Computed values

Q: What does RPBE//rev-vdW-DF2 give for the surface reaction CH₃OH_ads → CH₂OH_ads + H_ads on Ru(0001) with 5.9 × 10¹⁴ cm⁻² of preadsorbed O (surface cell area 1.02 nm²) (remark: not checked against measurements)?
A: The reaction energy (each species adsorbed separately) is 0.72 eV.

Q: What does r2SCAN+rVV10//rev-vdW-DF2 give for the surface reaction Ru(CH₃C(CH₂)CH₃)Cl₃(ads) → RuCl₃(ads) + CH₃C(CH₂)CH₃(ads) on RuAl(110) with mixed Al/Ru termination (remark: this method puts whole depositions too far uphill; the slab's lower magnetic state isn't used)?
A: The reaction energy (each species adsorbed separately) is 0.15 eV.

Q: What does r2SCAN+rVV10//rev-vdW-DF2 give for the reaction Ni(EtCp)2* → Ni(cyclo[C(CHCH3)CHCHCHCH])(EtCp)* + H* on Al-terminated NiAl(100) (remark: this method puts whole depositions too far uphill; a bond is so stretched that an adsorbate may be little more than its pieces)?
A: The reaction energy (each species adsorbed separately) is -3.27 eV.

Q: What does r2SCAN+rVV10//rev-vdW-DF2 give for the dissociation of Si₃H₈* into SiH₃SiH₂* and SiH₃* on the Si-terminated TaSi₂(101̄2) slab precovered by CH₃ at 7.9 per nm² (surface cell area 1.53 nm²) (remark: not checked against measurements; the surface itself rearranges; the layer rearranges into a lower form than its reference; an adsorbed state may be short-lived; it may split as it lands; the layer rearranges into a higher form than its reference, and a lower one may exist; the layer has a lower arrangement that the search missed)?
A: The reaction energy (each species adsorbed separately) is -1.18 eV.

Task: estimate the RPBE//rev-vdW-DF2 result for the C₂H₅* + O* → C₂H₄* + OH* step on the (100) surface of Rh (remark: not checked against measurements).
Answer: reaction energy (each species adsorbed separately) -0.48 eV

Task: estimate the r2SCAN on r2SCAN+rVV10 geometries result for the reaction Si-O + HCl → Si-Cl + H-O of one molecule with one Si-O bond in borosilicate glass with a 4:15 molar ratio of boron to silicon (model composition Si₃₀B₈O₇₂) (site selected as typical, Si–O distance 1.61 Å, first shell of 4 O for the attacked Si and 2 Si for the leaving O, Si–O–Si = 144°) (remark: the same calculation in r2SCAN+rVV10 missed its lab check on reaction energies; the glass is a bond-switching model).
Answer: reaction energy (from the free gas and the empty glass, negative if favourable) 1.11 eV

Q: What does RPBE//rev-vdW-DF2 give for the dissociation of adsorbed CH₃C(O)₂CHC(CH₃)O into adsorbed acetylacetonate and adsorbed O on Ir(100) (acac: acetylacetonate) (remark: not checked against measurements)?
A: The reaction energy (each species adsorbed separately) is -0.52 eV.

Task: estimate the rev-vdW-DF2//r2SCAN+rVV10 result for the etch step (*O)(*Si)(*SiF)SiF + F2(g) → (*O)(*Si)SiF2 + *SiF2 (F2 breaking the Si-Si dimer bond; O inserted in one of its back bonds) on Si(100)-2×1 with the dangling bond of every dimer atom saturated by one F (1.18 nm² surface cell) (remark: not checked against measurements).
Answer: reaction energy (from the separated reactants to the product) -8.33 eV

Task: estimate the rev-vdW-DF2 result for scission of surface-bound CHNC into surface-bound CH and CN on the Co/Si termination of CoSi₂(110) (remark: not checked against measurements).
Answer: reaction energy (each species adsorbed separately) -0.11 eV

Task: estimate the optB88-vdW//rev-vdW-DF2 result for the reaction AlH(CH3)2* → Al(CH3)2* + H* on Al-terminated Al3Ti(110) precovered with 3.6 CH3CH(CH3)O per nm² (1.4 nm² cell) (remark: this method puts whole depositions too far uphill; the layer rearranges into a higher form than its reference, and a lower one may exist; an adsorbed state may be short-lived).
Answer: reaction energy (each species adsorbed separately) -0.61 eV

Q: What does rev-vdW-DF2 give for the reaction ZrBr3* → ZrBr2* + Br* on Al-terminated D023-ZrAl3(110) (remark: this method puts whole depositions too far uphill)?
A: The reaction energy (each species adsorbed separately) is -0.26 eV.

Q: What does r2SCAN+rVV10 give for the reaction Si-O + HBr → Si-Br + H-O of one molecule with one Si-O bond in 7 at.% F-doped silica glass (SiOF) modeled as Si₃₆F₈O₆₈ (single bond of length 1.62 Å chosen for a low saddle-point energy, nearest neighbours 1 F and 3 O for the attacked Si and 2 Si for the leaving O, angle at the latter 133°) (remark: this method missed its lab check on reaction energies; the glass is a bond-switching model)?
A: The reaction energy (from the free gas and the empty glass, negative if favourable) is 0.15 eV.

Task: estimate the r2SCAN+rVV10//rev-vdW-DF2 result for the reaction HfHCl2* → HfHCl* + Cl* on Hf/N-terminated HfN(100) (remark: this method puts whole depositions too far uphill).
Answer: reaction energy (each species adsorbed separately) 0.24 eV

Task: estimate the rev-vdW-DF2 result for Al(CH₃)₃I* dissociating to Al(CH₃)₂I* + CH₃* on Al/Cu-terminated θ-CuAl₂ (101) (remark: this method puts whole depositions too far uphill; an adsorbate has partly split).
Answer: reaction energy (each species adsorbed separately) -0.55 eV

Task: estimate the rev-vdW-DF2//r2SCAN+rVV10 result for the reaction O-H* + Co(acac)3 → O-Co(acac)2* + Hacac (first ligand exchange) on silanol-terminated SiO₂(101) in the α-cristobalite structure, αOH = 4.9 OH/nm² (single silanols only) (1.63 nm² surface cell) (remark: not checked against measurements; a structure isn't fully relaxed).
Answer: reaction energy (from the separated reactants to the separated products, at the best site found) 0.09 eV

Task: estimate the optB88-vdW//rev-vdW-DF2 result for the reaction AlH2(Me-amd)* → AlH(Me-amd)* + H* on Al/Cu-terminated η2-CuAl(001) (axes b < c < a) (Me-amd: N,N'-dimethylacetamidinate) (remark: this method puts whole depositions too far uphill).
Answer: reaction energy (each species adsorbed separately) -0.25 eV

Task: estimate the optB88-vdW//rev-vdW-DF2 result for the step BH₃* + F* → BH₂* + HF* on Mo(321) with a preadsorbed F coverage of 10.8 nm⁻² (surface cell area 1.11 nm²) (remark: not checked against measurements; the layer rearranges into a higher form than its reference, and a lower one may exist).
Answer: reaction energy (each species adsorbed separately) 0.78 eV

Task: estimate the optB88-vdW//rev-vdW-DF2 result for the reaction Mo(PF3)3* → Mo(PF3)2* + PF3* on Si-terminated hexagonal MoSi2(10-11) (remark: this method puts whole depositions too far uphill).
Answer: reaction energy (each species adsorbed separately) 0.42 eV

Q: What does optB88-vdW//rev-vdW-DF2 give for dissociation of adsorbed cyclo[CCCHCHCHCH] into adsorbed cyclo[CCCCHCHCH] and adsorbed H on the Si/Ti-terminated C54-TiSi₂(131) slab (axis convention a < b < c) (remark: not checked against measurements)?
A: The reaction energy (each species adsorbed separately) is 0.72 eV.

Task: estimate the RPBE//r2SCAN+rVV10 result for the etch step Br2(g) → Br (on 1 O) + Br (on 3 Y) (Br2 breaking its Br-Br bond) on clean bixbyite Y₂O₃(111) surface (1.94 nm² surface cell) (remark: not checked against measurements).
Answer: reaction energy (from the separated reactants to the product) -1.09 eV

Task: estimate the rev-vdW-DF2 result for H loss from cyclo[CCCCHCHCH]* to the surface, giving cyclo[CCCCCHCH]* + H*, on Si/Ti-terminated Ti₅Si₃(0001) (remark: not checked against measurements; the program warned about an electronic state).
Answer: reaction energy (each species adsorbed separately) 0.30 eV

Q: What does r2SCAN+rVV10//rev-vdW-DF2 give for dissociation of adsorbed Si₂H₆ into adsorbed SiH₃SiH₂ and adsorbed H on Ni-terminated δ-Ni₂Si(100), axes ordered b < a < c, at a CH₂CHCH₂ precoverage of 2.9 nm⁻² (surface cell area 1.05 nm²) (remark: not checked against measurements; the layer rearranges into a higher form than its reference, and a lower one may exist; it may split as it lands; an adsorbate has partly split)?
A: The reaction energy (each species adsorbed separately) is -0.23 eV.

Task: estimate the PBE0-D3(BJ) on r2SCAN+rVV10 geometries result for the reaction Al-N + HCl → Al-Cl + H-N of one molecule with one Al-N bond in Al₃O₃N in non-crystalline form (minimum over the sampled bonds of this type) (remark: the same calculation in r2SCAN+rVV10 missed its lab check on reaction energies; a learned potential made the glass; the search is unsure in glasses with a metal; includes a lasting rearrangement of the glass).
Answer: reaction energy (from the free gas and the empty glass, negative if favourable) -0.38 eV

Task: estimate the r2SCAN+rVV10 result for the reaction Ge-O + NH3 → Ge-NH2 + H-O of one molecule with one Ge-O bond in amorphous GeO2 (at one 1.76 Å bond picked as typical, with the attacked Ge bonded to O at 1.74, O at 1.75, O at 1.76 and O at 1.77 Å, and the leaving O to 2 Ge at an angle of 126° to the bond) (remark: this method missed its lab check on reaction energies; a learned potential made the glass; other bonds change too; the attacked bond doesn't fully break).
Answer: reaction energy (from the free gas and the empty glass, negative if favourable) -0.03 eV

Q: What does r2SCAN+rVV10 give for the ligand transfer Cl* + Hdmae → dmae* + HCl (dmae = 2-dimethylaminoethoxide), which hands dmae to a top Cu atom (originally bonded to 3 Cl) on (110) CuCl surface (1.60 nm² surface cell) (remark: not checked against measurements; the product has a lower form; the whole slab distorted, so it may not be the real surface)?
A: The reaction energy (from the separated reactants to the separated products) is 0.97 eV and the desorption energy of the gaseous product is 0.49 eV.

Q: What does r2SCAN+rVV10 give for the ligand transfer F* + Zn(CH3)2 → CH3* + ZnF(CH3), which hands CH3 to a top Ga atom (originally bonded to 3 F and 2 O) on F-terminated β-Ga₂O₃(010) (11.6 F/nm²) (1.37 nm² surface cell) (remark: not checked against measurements; the surface is metastable, as it has a lower form)?
A: The reaction energy (from the separated reactants to the adsorbed products, before desorption) is -1.85 eV and the reaction energy (from the separated reactants to the separated products, in the surface's lowest form found) is -0.12 eV.

Q: What does rev-vdW-DF2//r2SCAN+rVV10 give for the ligand transfer F* + CH3COOH → CH3COO* + HF, which hands CH3COO to a top Hf atom (originally bonded to 6 F) on (100) HfF₄ surface (1.52 nm² surface cell) (remark: not checked against measurements; the product has a lower form)?
A: The reaction energy (from the separated reactants to the separated products) is -0.08 eV and the desorption energy of the gaseous product is 0.63 eV.